Calculated properties

## gas-phase ion-pair formation e⁻ + SnMe2(NMe2) → SnMe2⁻ + NMe2⁺ (rearranged) + e⁻
ωB97M-V//ωB97X-D3(BJ) results
remark: not checked against measurements
thermodynamic energy threshold E_thr at 0 K: 6.59 eV

## gas-phase dissociative ionization e⁻ + IrCp(vtms) → Ir(vtms)⁺ (rearranged) + Cp + 2 e⁻, vtms: vinyltrimethylsilane
B2GP-PLYP-D3(BJ)//ωB97X-D3(BJ) results
remark: not checked against measurements
thermodynamic energy threshold E_thr at 0 K: 10.19 eV

## gas-phase dissociative ionization e⁻ + NbF4(NEtMe) → NbF3(NEtMe)⁺ + F + 2 e⁻
PBE0-D3(BJ)//ωB97X-D3(BJ) results
remark: not checked against measurements
thermodynamic energy threshold E_thr at 0 K: 11.93 eV

## the gas-phase dissociative ionization e⁻ + SnEt2Cl → SnEt2⁺ + Cl + 2 e⁻
CCSD(T)//ωB97X-D3(BJ) results
remark: not checked against measurements
thermodynamic energy threshold E_thr at 0 K: 10.49 eV

## gas-phase dissociative electron attachment e⁻ + YEt2(NH2) → YEt(NH2) + C2H5⁻
ωB97M-V//ωB97X-D3(BJ) results
remark: not checked against measurements
thermodynamic energy threshold E_thr at 0 K: 3.05 eV

## gas-phase dissociative ionization e⁻ + VEt3(OH) → VEt2(OH) + C2H5⁺ + 2 e⁻
PBE0-D3(BJ)//ωB97X-D3(BJ) results
remark: not checked against measurements
thermodynamic energy threshold E_thr at 0 K: 10.10 eV

## gas-phase dissociative electron attachment e⁻ + Cr(CO)4(NCMe) → Cr(CO)4⁻ + MeCN, NCMe: acetonitrile
r2SCAN-D4//ωB97X-D3(BJ) results
remark: not checked against measurements
thermodynamic energy threshold E_thr at 0 K: -0.49 eV

## gas-phase dissociative ionization e⁻ + Co(MeCp)H → CoH⁺ + MeCp + 2 e⁻
CCSD(T)//ωB97X-D3(BJ) results
remark: not checked against measurements
thermodynamic energy threshold E_thr at 0 K: 11.52 eV

## gas-phase dissociative electron attachment e⁻ + WO2(NEt2)2 → WO(NEt2)2 + O⁻
B2GP-PLYP-D3(BJ)//ωB97X-D3(BJ) results
remark: not checked against measurements
thermodynamic energy threshold E_thr at 0 K: 5.96 eV

## gas-phase dissociative ionization e⁻ + ZrH(iPr)3 → Zr(iPr)3⁺ (rearranged) + H + 2 e⁻
B2GP-PLYP-D3(BJ)//ωB97X-D3(BJ) results
remark: not checked against measurements
thermodynamic energy threshold E_thr at 0 K: 7.95 eV

## the gas-phase ion-pair formation e⁻ + TiCl3(dmp) → TiCl3⁻ + dmp⁺ (rearranged) + e⁻, dmp: 3-dimethylaminopropyl
r2SCAN-D4//ωB97X-D3(BJ) results
remark: not checked against measurements
thermodynamic energy threshold E_thr at 0 K: 6.06 eV

## gas-phase dissociative electron attachment e⁻ + BH(iPr)2 → B(iPr)2 + H⁻
B2GP-PLYP-D3(BJ)//ωB97X-D3(BJ) results
remark: not checked against measurements
thermodynamic energy threshold E_thr at 0 K: 3.84 eV